AcNiSn2 (space group Cmcm) by r²SCAN -> nearest neighbours (Ni–Sn) 2.53 Å, nearest neighbours (Ac–Sn) 3.48 Å